formula, space group, case, functional, remark, result
BaPd2Au, R-3m, "(10-10)-oriented surface, thickness t = 5.3 Å", r²SCAN+SOC, doubtful, work function 3.37 eV
V7Rh, Im-3m, "neutral V-on-Rh antisite, 32-atom cell", HSE, -, N(E) within ~0.4 eV of E_F 0.972 states/eV per atom
MgPd5Te, P4/mmm, "Se_Te center, 1 in every 4 substituted", SOGGA, doubtful: it includes the strain energy of another functional's geometry, substitution energy 0.34 eV
Ca4GaSb, P4/mmm, "Ga_Sb (q = 0) center, 24-atom simulation cell", SG4, -, N(E) within ~0.4 eV of E_F 0.659 states/eV per atom
Ti3CoIr2Rh3Al3, Imm2, -, r²SCAN, -, mean interatomic distance between cobalt and its 12 nearest neighbouring atoms 2.688 Å
Sr2InSn, P2_1/m, "Hf_Sr center (next to 4 In and 3 Sn), 1 in every 16 substituted", HSE, -, N(E) within ~0.4 eV of E_F 0.353 states/eV per atom
TiMo3N4, P6_3/mmc, "C_N center (next to 6 Mo), 12.5% C-doped", r²SCAN, -, N(E) within ~0.4 eV of E_F 0.414 states/eV per atom
TaVGe, Pnma, "Zr_V center, 25% Zr-doped", r²SCAN, -, unit-cell edge length a 6.700 Å; cell length b 3.477 Å; length of lattice vector c 8.224 Å; mean distance between the dopant and its 6 nearest neighbours 2.684 Å; per-atom volume change ΔV/V_0 5.499 %
VTa4NbC6, P-3m1, "neutral vanadium on the tantalum site (site 1 of 2), 48-atom simulation cell", r²SCAN, -, N(E) within ~0.4 eV of E_F 0.346 states/eV per atom
RuIrO4, I4_1md, "(110)-oriented surface, thickness t = 4.5 Å", r²SCAN, -, E_surf 2.06 J m-2
211 MAX phase Ti2AlC, -, "Sn_Ti center, 1 in every 16 substituted", GGA-PBEsol, -, N(E) within ~0.4 eV of E_F 0.379 states/eV per atom
ZnHfN2, R-3m, "(11-20) surface, 5.0 Å film", HSE, -, theoretical bandgap energy 2.11 eV